r2SCAN predicts that an Al vacancy near the interface of pseudomorphic Al0.25Ga0.75N on GaN(0001) (1.0 Å into the Al0.25Ga0.75N from interface 2, the N face, (000-1), of GaN against Al0.25Ga0.75N, at a site bonded to 4 N) (remark: one site in one model; a metastable level in HSE06; a broken-symmetry spin state; the same calculation in HSE06 missed its lab check) has an E_t − E_v (+1/0), GaN of 0.01 eV.
DD-RSH-CAM + a hydrogenic model with r²SCAN's band mass predicts that interstitial Li (Li_i) in rock-salt PbSe (remark: a lower state may be missing; spin-orbit coupling matters here, and is left out; this method missed its lab check) has a (+/0) CTL above the VBM of 0.54 eV and a (+/0) CTL below the CBM of 0.00 eV.
r²SCAN+rVV10 gives the band of the antisymmetric deformation of CH3 bonded to Mo and Si (mixed with the umbrella of CH3 bonded to Mo and Si; the lower in wavenumber of 2 such; one mode per cell) at the reacting site after the step SiHMe3 → SiMe3* + H* on pristine Mo(110) (1.1 nm² cell) (remark: not checked against measurements; the product may have lower forms) an IR intensity per cell with the field normal to the surface of 0.0 km/mol.
HSE06 predicts that a Ga-for-Si substitution adjacent to interstitial Na (Ga_Si–Na_i) in α-quartz SiO2 (space group P3_221) (charge +1, spin 1/2, about C1 symmetry, nucleus: O with 1 Si at 1.60 Å and 1 Ga at 1.78 Å, 2.73 Å from the atom with the most spin) (remark: HSE06, which gave the structure, may spread the hole too far) has a site-projected net spin of p character (PAW sphere) of 0.074 electrons.
LAK with a full core hole on r²SCAN geometries gives an O atom (neighbours Ga at 1.99 Å (which has 5 O), Zn at 2.00 Å (6 O), Zn at 2.04 Å (4 O), Ga at 2.05 Å (5 O)) in gallium zinc oxide (amorphous, 1 Ga per 1 Zn) (defect-free, quenched sample 4, 1 eV broadening, energy scale calibrated to ZnO's measured peak) (remark: such values missed their lab check; a learned potential made the glass) an O K-edge XANES onset energy at σ = 0.25 Mb of 532.07 eV, a center of mass of the O K-edge XAS spectrum between 528 and 548 eV of 538.93 eV, an energy position of peak 1 of 2 in the O K-edge X-ray absorption near-edge structure of 533.7 eV and an E_peak (O K-edge XAS, 2nd of 2 peaks) of 539.8 eV.
HSE06 on r²SCAN geometries predicts that an O atom (bonded to 2 Ga and 1 Zn; 3.49 Å from the defect) at interstitial H (charge +1; as a hydroxyl; nearest metals Ga at 2.4 Å, Zn at 2.6 Å, Ga at 2.7 Å, Ga at 2.9 Å and Zn at 3.0 Å) in amorphous InGaZnO_x (In/Ga/Zn molar ratio 1/3/2) (remark: such values missed their lab check; a learned potential made the glass) has a nuclear quadrupole coupling constant C_Q of ¹⁷O of 6.16 MHz.
HSE06-D3(BJ)//r²SCAN+rVV10 gives the ligand transfer F* + HCOOH → HCOO* + HF, which hands HCOO to a top Zn atom (originally bonded to 5 F) on ZnF2(110) (1.65 nm² cell) (remark: r2SCAN+rVV10 missed its lab check on barriers) a ΔE‡ relative to the adsorbed state of 0.98 eV, a transition-state energy relative to the separated reactants of -0.34 eV and a reverse barrier height referenced to the adsorbed products of 0.40 eV.
r2SCAN predicts that a Zn atom (bonded to 4 O; 3.70 Å from the defect) at an O vacancy (charge 0; the missing O was bonded to 2 Ga and 2 Zn; nearest metals Ga at 1.5 Å, Ga at 1.6 Å, Zn at 2.5 Å, Zn at 2.8 Å and Zn at 3.3 Å) in amorphous InGaZnO_x (In/Ga/Zn molar ratio 1/1/4) (remark: such values missed their lab check; a learned potential made the glass; includes a lasting rearrangement of the glass) has a ⁶⁷Zn quadrupole coupling constant (C_Q) of 14.4 MHz and an asymmetry parameter of the nuclear quadrupole interaction of 0.22.
r²SCAN+rVV10 gives a freestanding Hf0.5Zr0.5O2 membrane with (100) faces and 8 cation layers, derived from the tetragonal P42/nmc polymorph (indexed on a 3.6 × 3.6 × 5.2 Å cell, Hf and Zr in alternate planes, bare) (remark: not checked against measurements; it may have no barrier to the lower form; only metastable) a longitudinal surface stress along the 5.18 Å edge of the surface cell (negative if compressive) of 1.56 N/m, a surface stress τ transverse to the 5.18 Å unit-cell edge (τ > 0 tensile) of 8.83 N/m and an unsigned shear surface stress along the cell's 5.18 Å side of 0.10 N/m.
PBEsol ΔSCF on r²SCAN+rVV10 geometries gives a surface Ti atom (bonded to 5 O, and to Cl of the adsorbate; 1.6 Å below the adsorbate-free surface's top heavy atom; one of 3 alike) beside intact adsorbed HfCl4 on hydroxylated anatase TiO2(001) surface (4.7 terminal OH/nm²) (coverage 0.78 per nm²) (remark: its lab check passed, but had no case like this; the real surface's full reconstruction is left out; less sure for a transition metal in a compound) a Ti 2p3/2 binding energy shift relative to the substrate peak of -0.17 eV.
r2SCAN predicts that a Zn atom (neighbours O at 1.93, 2.01 and 2.02 Å; H at 1.65 Å; nearest metal Zn at 2.98 Å; 1.65 Å from the defect) at an O vacancy with one H 4.0 Å away (charge +1; as H on metal; the missing O was bonded to 1 In and 2 Zn; the metals nearest to the vacant site are Zn at 1.8 Å, In at 2.2 Å, Zn at 2.3 Å, In at 2.8 Å and Ga at 3.1 Å) in amorphous InGaZnO4 (cooled at 270 K/ps) (remark: not checked against measurements; a learned potential made the glass; includes a lasting rearrangement of the glass; without the cell's charged background, about 0.2 eV higher per unit of positive charge; with the core hole its sign may differ) has an initial-state ΔBE(Zn 1s) vs. the Zn mean in the defect-free film of 0.64 eV and an initial-state zinc 1s core-electron binding energy minus that of the same atom without the defect of 0.31 eV.
r²SCAN+rVV10 predicts that single Re atom on Se-deficient freestanding monolayer 1H-WSe2, two neighbouring Se atoms removed from the top surface (at the transition state for passing through) has a deformation energy of the sheet of 3.62 eV.
r2SCAN gives an As vacancy adjacent to interstitial H (V_As–H_i) in CuAu-I ordered In0.5Ga0.5As (In and Ga in alternate (001) planes (the real alloy is mostly random), charge +2, C2v symmetry) (remark: the structure may be metastable in r2SCAN) an average H–In bond length (2 bonds of the defect H, 64-site supercell, single k-point) of 2.013 Å and a total spin moment m_spin of 0 Bohr magnetons.
HISS gives an Al-for-Ga substitution adjacent to an O vacancy (Al_Ga–V_O) in β-Ga2O3 (space group C2/m) (on the Ga site with 6 O neighbours at a mean 2.00 Å and the O site with 3 Ga neighbours at a mean 1.87 Å, net spin 1 μB at charge +1 and 0 μB at charge 0, in a metastable form at charge +1) (remark: one charge is never the lowest (negative U); the pair isn't bound at some charges; the host also self-traps holes; such barriers missed their lab check, and real ones can be far lower) a classical thermal barrier for hole capture from the 1D configuration-coordinate model, starting charge state 0 of 0.39 eV and a Marcus barrier for hole capture in charge state 0 of 0.23 eV.
LAK with a full core hole on r²SCAN geometries predicts that an O atom (neighbours Zn at 2.02 Å (which has 4 O), In at 2.16 Å (5 O), In at 2.16 Å (6 O), In at 2.39 Å (7 O)) in amorphous In-Ga-Zn oxide (In:Ga:Zn = 4:1:1) (defect-free, quenched sample 6, 1 eV broadening, energy scale calibrated to ZnO's measured peak) (remark: not checked against measurements; a learned potential made the glass) has an O K-edge absorption cross section at the 1st of 2 peaks of 1.01 Mb and an O K-edge XAS peak cross-section (peak 2 of 2) of 0.92 Mb.
HISS gives substitutional N on an O site near the amorphous Al2O3/amorphous InGa3Zn2O8 interface (2.5 Å into the amorphous InGa3Zn2O8 from interface 1) (remark: one site in one model; a metastable level in HSE06; includes a wider rearrangement of the stack; the same calculation in HSE06 missed its lab check) an ε(+1/0) − E_VBM, a-InGa3Zn2O8 of 2.39 eV.
r²SCAN on HSE06 geometries predicts that a N-for-O substitution adjacent to a Na-for-Mg substitution (N_O–Na_Mg) in MgO (space group Fm-3m) (charge +3, spin 1/2, about C1 symmetry, nucleus: O with 6 Mg at 1.88 to 2.21 Å, 3.13 Å from the atom with the most spin) has an e²qQ/h for ¹⁷O of 0.77 MHz and an atomic spin population (Voronoi partitioning) of 0.005 electrons.
r²SCAN ΔSCF on r²SCAN+rVV10 geometries gives a C atom (in C5H9O2; bonded to 3 H and C; one of 3 alike) of reacted tBuCOOH (split into C5H9O2 (on Hf) and H (on O)) on OH-terminated m-HfO2(-111) (terminal OH: 2.3 nm⁻², bridging OH: 2.3 nm⁻²) (coverage 0.76 per nm²) (remark: not checked against measurements; other products may be lower) a core-level C 1s binding-energy shift (relative to C bonded to 3 H and C in gaseous tBuCOOH, a mean over 3 such atoms) of -0.59 eV, an initial-state part of the C 1s shift (relative to C bonded to 3 H and C in gaseous tBuCOOH, a mean over 3 such atoms) of 0.39 eV and a final-state (screening) part of the C 1s shift (relative to C bonded to 3 H and C in gaseous tBuCOOH, a mean over 3 such atoms) of -0.98 eV.
r2SCAN gives O-deficient, Mg-doped monoclinic Hf0.75Zr0.25O2 (P21/c), 6.25% of cation sites holding Mg and 3.12% of O sites empty for charge neutrality (stress-free, one quasi-random Hf23Zr7Mg2O62 cell) (remark: not checked against measurements) an orientationally averaged ε_∞ of 4.48.
PBEsol on HSE06 geometries gives interstitial H (charge +1; 1.0 Å into the amorphous Hf0.5Zr0.5O2 from the SiO2/Hf0.5Zr0.5O2 interface nearest the channel's lower face; nearest its centre are H at 0.0 Å, O at 1.0 Å and Si at 2.2 Å) in a stack of Hf0.5Zr0.5O2 on SiO2/Si(001) (remark: atoms' shifts narrowly missed their lab check; one small model of the interface) an initial-state contribution to the defect-induced O 1s binding-energy shift of an atom 1.0 Å from the defect's center of 2.20 eV, an initial-state contribution to the defect-induced Si 2p binding-energy shift of an atom 2.2 Å from the defect's center of 0.85 eV, an initial-state contribution to the defect-induced O 1s binding-energy shift of an atom 2.3 Å from the defect's center of 0.38 eV, an initial-state contribution to the defect-induced O 1s binding-energy shift of an atom 2.5 Å from the defect's center of 0.25 eV, a change in O 1s binding energy on introducing the defect (initial-state model, single atom, lower in value of 2 kinds of site 2.7 Å from the defect centre) of 0.17 eV and a change in O 1s binding energy on introducing the defect (initial-state model, single atom, higher in value of 2 kinds of site 2.7 Å from the defect centre) of 0.47 eV.
PBEsol on HSE06 geometries predicts that a F-for-O substitution adjacent to a F-for-O substitution (F_O–F_O) in θ-Al2O3 (space group C2/m) (charge +1, spin 1/2, on the O site with 3 Al at a mean 1.83 Å and the O site with 3 Al at a mean 1.79 Å, about C1 symmetry, nucleus: F with 3 Al at 1.85 to 2.12 Å, part of the defect, 1.85 Å from the atom with the most spin) (remark: this charge is never the stable one; in a test radical the isotropic part was over 25% off the all-electron value) has a ¹⁹F isotropic hfc constant of 786 MHz and a ¹⁹F dipolar hyperfine coupling T (A∥ = A_iso + 2T) of 50.3 MHz.
r²SCAN with semicore states predicts that a Ga atom (bonded to 4 O at 1.79 to 1.89 Å) in amorphous In-Ga-Zn oxide (In:Ga:Zn = 2:3:1) (defect-free, quenched sample 8) (remark: such values missed their lab check; a learned potential made the glass) has a ⁷¹Ga NMR quadrupolar coupling parameter C_Q of 17.6 MHz.
r²SCAN ΔSCF on r²SCAN+rVV10 geometries predicts that a surface O atom (bonded to Mo of the adsorbate; 3.0 Å above the adsorbate-free surface's top heavy atom) beside reacted MoF6 (split into F5MoO (with O from the slab, on In) and F (on In)) on fluorinated bixbyite In2O3(111) at a bridging F coverage of 3.4 nm⁻² (coverage 0.56 per nm²) (remark: its lab check passed, but had no case like this; other products may be lower) has a ΔBE_initial(O 1s) vs. substrate peak of 2.03 eV.
r²SCAN+rVV10 gives an m-ZrO2 (-111) slab in vacuum (P21/c, 6 cation layers) (bare, doped with 1 Al for Zr and 1 F for O per 44 Å² cell, dopants in the outermost cation layer) (remark: not checked against measurements) a dopant solution energy per Al atom, referenced to α-Al2O3 and HF consumed and monoclinic ZrO2 and H2O released of -0.551 eV per Al and a change in vacuum-level discontinuity on dopant incorporation (surface near the dopants minus remote surface) of 0.01 eV.
LAK on r²SCAN geometries gives a Zn atom (bonded to 3 O; to 4 O without the defect; 1.89 Å from the defect) at an O vacancy holding one H (charge -1; as H on metal; the missing O was bonded to 1 Ga and 3 Zn; nearest metals Zn at 1.8 Å, Zn at 1.9 Å, Zn at 1.9 Å, Ga at 2.3 Å and Zn at 3.2 Å) in gallium zinc oxide (amorphous, 1 Ga per 2 Zn) (remark: such values missed their lab check; a learned potential made the glass; metals trap two of the electrons, and in HSE06 such forms are almost never as stable as charge +1) a ⁶⁷Zn quadrupole coupling constant (C_Q) of 15.2 MHz.
transition-state theory on ωB97M-V//r²SCAN+rVV10 predicts that the reaction AsH3(g) → AsH2* + H* (dissociative adsorption; AsH2 goes to the In atom and H to the Sb atom) at two bonded surface atoms (bare In and bare Sb) on clean InSb(110) surface (1.80 nm² cell) (remark: r2SCAN+rVV10 missed its lab check on barriers) has a log10 of the reaction rate per free site in s⁻¹ from the gas at 1 Torr and 300 °C of -5.5, a log10 of the reaction rate per free site in s⁻¹ from the gas at 1 Torr and 400 °C of -4.2, a log10 of the reaction rate per free site in s⁻¹ from the gas at 1 Torr and 500 °C of -3.3, a log10 k (s⁻¹) for barrier crossing from the adsorbed state, 300 °C of -0.6, a log10 k (s⁻¹) for barrier crossing from the adsorbed state, 400 °C of 1.3 and a log10 k (s⁻¹) for barrier crossing from the adsorbed state, 500 °C of 2.7.
LAK on r²SCAN geometries predicts that an O atom (bonded to 3 In; 2.66 Å from the defect) at an O vacancy (charge +2; the missing O was bonded to 4 In and 1 Zn; nearest metals Zn at 2.3 Å, In at 2.4 Å, In at 2.4 Å, In at 2.5 Å and In at 2.8 Å) in indium zinc oxide (amorphous, 2 In per 1 Zn) (remark: such values missed their lab check; a learned potential made the glass; includes a lasting rearrangement of the glass) has a nuclear quadrupole coupling constant C_Q of ¹⁷O of 5.56 MHz.
RPBE ΔSCF on r²SCAN+rVV10 geometries predicts that a Pt atom (bonded to 4 C, and to 3 Ru of the surface) of intact adsorbed Pt(MeCp)Me3 on bare Ru(0001) surface (coverage 0.99 per nm²) (remark: not checked against measurements; partly dissociated, with a bond stretched by over 18%; at best metastable, as a reacted form is lower; less sure for a transition metal in a compound) has a core-level Pt 4f7/2 binding-energy shift (relative to Pt bonded to 8 C in gaseous Pt(MeCp)Me3, after adding the adsorbate-free surface's work function) of -1.67 eV.
r2SCAN predicts that a single interstitial Na atom in a-Ti38B25N37 (relaxed from the largest voids, mean over sites) (remark: a learned potential made the glass) has an electrons lost by Na at the lowest-barrier hop's transition state (Bader analysis) of 0.81 e, a Bader atomic volume of Na at the saddle point of the lowest-barrier jump of 7.0 Å³, a μ(Na) at the saddle point, lowest-barrier hop of 0 Bohr magnetons and a minimum Na–neighbour separation at the saddle point of the most facile hop of 2.17 Å.
r²SCAN+rVV10 predicts that the etch step (*Si)2SiBr2 + HF(g) → (*Si)SiBr2F + *SiH (HF breaking the Si-Si back bond; once the site has reacted with 1 Br2) on Si(100)-(2×1), with one Br on each dimer atom (1.18 nm² cell) (remark: includes the strain of a crowded layer; one ligand starts as a bridge to another atom) has a Si-F distance at the transition state (a bond that the reaction forms) of 1.89 Å, a Si-H distance at the transition state (a bond that the reaction forms) of 1.86 Å, a fluorine–hydrogen separation in the transition state for the bond that breaks of 1.12 Å, a scissile Si–Si bond length in the transition-state geometry of 2.69 Å and a TS imaginary frequency (lower bound) of 777 cm^-1.
r²SCAN on r²SCAN+rVV10 geometries gives reacted Si2H6 (split into 2 × SiH (on Pd) and 4 × H (on Pd)) on bare Pd(111) surface (coverage 0.95 per nm²) (remark: other products may be lower) a work function after adsorption of 4.84 eV.
optB86b-vdW on r²SCAN geometries predicts that a Fe-for-N substitution (Fe_N) in WN (space group Pm-3m) (remark: not checked against measurements) has a defect formation energy of dissolved Fe, chemical potentials set by bulk Fe and N2 of 2.70 eV.